Simulation summary

Crystal & Space group & Method & Result \\
\hline
Co2InAlO6 & P21/c & r2SCAN+U & computed least direct gap 2.58 eV \\
Fe$_{2}$CoSb$_{3}$ & #194 & r²SCAN & density 8.26 g/cm³; energy above competing phases 140 meV/atom; cohesive energy 3.57 eV/atom; states at Fermi level 0.48 per eV per atom \\